GGA-PBE run on In6PAs3Sb2 in P3m1, neutral As vacancy (site 1 of 3), 36-atom cell finished: mean outward relaxation of the nearest neighbours around the defect = 0.225 Å, max. displacement of host atoms = 0.263 Å